Calculated properties

crystal  symmetry  theory  result
orthorhombic intermetallic HfPdGa2  Cmcm  r²SCAN  Vzz at the Hf nucleus -3.20 ×10²¹ V/m²; EFG asymmetry parameter η at the Hf site 0.28; magnitude of CQ(Hf) 261 MHz; highest zero-field quadrupole resonance frequency of the Hf nuclei 55.5 MHz; Vzz at the Pd nucleus 4.61 ×10²¹ V/m²; EFG asymmetry parameter η at the Pd site 0.26
monoclinic NbOBr2  C2  r2SCAN+rVV10  pressure derivative of the band gap -27.0 meV/GPa; calculated hydrostatic deformation potential of the gap (dE_g/dlnV) 0.65 eV; calculated dE_g^dir/d ln V 1.01 eV; modulus of hydrostatic compression 24.2 GPa